First-principles data

Within DD-RSH-CAM, oxygen in an interstitial position in rutile MgF2 (remark: a lower state may be missing; the guest may have taken a host atom's site; the host's gap may be too wide; this method missed its lab check) is found to have a (-1/-2) defect level above the top of the valence band of 9.54 eV and a (-1/-2) defect level below the bottom of the conduction band of 4.67 eV. A substitutional magnesium impurity at the aluminum site in B2 NiAl was studied in DFT-PBEsol (remark: not checked against measurements), where its ΔE^f (hydrostatic, ΔV/V0 = -1.5%) equals 51 meV, its ΔE^f (hydrostatic, ΔV/V0 = +1.5%) equals -51 meV, its change in defect formation energy at -2% biaxial strain in the (001) plane equals 46 meV, its change in defect formation energy at +2% biaxial strain in the (001) plane equals -46 meV, its strain-induced shift in formation energy, uniaxial stress along [100], ε = -1% equals 7 meV and its strain-induced shift in formation energy, uniaxial stress along [100], ε = +1% equals -7 meV. Within HSE06 ΔSCF on r2SCAN+rVV10 geometries, a surface O atom (bonded to Si, and to Si of the adsorbate; 0.4 Å below the adsorbate-free surface's top heavy atom) beside reacted SiH4 (split into SiH3 (on O) and H (on Si)) on dehydrated a-SiO2 (strained, exposed Si sites, 1.4 free OH nm⁻²) (adsorbed at a surface density of 0.69 × 10¹⁴ per cm²) (remark: its lab check passed, but had no case like this; one small patch, and a learned potential made the glass; the surface is metastable, as it has a lower form; other products may be lower) is found to have an O 1s binding energy (referenced to the vacuum level of the adsorbate-free surface, calibrated to one measured line) of 538.21 eV and a binding energy offset of the oxygen 1s photoemission peak from the substrate's own peak of 0.06 eV. interstitial H in amorphous In-Ga oxide (In:Ga = 1:5) (180-atom sample no. 3) was studied in DFT-HSE06 (remark: a learned potential made the glass; the activation energy is too high, to judge by measurements), where its long-range Em from the lowest-energy site in the +1 charge state equals 1.76 eV. Interstitial As in ferroelectric LiNbO3 (space group R3c) (with the pure elements as reservoirs) was studied in r2SCAN with HSE06 band edges (remark: a lower state may be missing; an unsure finite-size correction; the guest may have taken a host atom's site; not checked against measurements), where its defect formation enthalpy with the Fermi energy at midgap equals -0.57 eV and its thermodynamically stable charge state at EF = E_VBM + Eg/2 equals 5 e. F interstitial in 1:1:4 (In:Ga:Zn) amorphous In-Ga-Zn oxide (at a site where it rests at charge -1 as a fluoride ion, with F bonded to Zn at 2.04 Å, Zn at 2.26 Å, Zn at 2.43 Å, In at 2.50 Å, Fermi level at the conduction band minimum, against ½F2) was studied in DD-PBE0 (remark: a learned potential made the glass; not checked against measurements; one site in one model), where its defect formation energy, q = -1 equals -3.74 eV. the gas-phase dissociation HfCl3(Me-amd) → HfCl3 + Me-amd (Me-amd: N,N'-dimethylacetamidinato) was studied in ωB97M-V//ωB97X-D3(BJ) (remark: not checked against measurements), where its bond dissociation energy at 0 K equals 5.20 eV. Within scalar-relativistic PBE0, an isolated neutral In–Tl atom pair (lowest-lying state found, unrestricted orbitals) (remark: unlike r2SCAN's) is found to have a net number of unpaired spins at a separation of 0.4 Å of 0.00.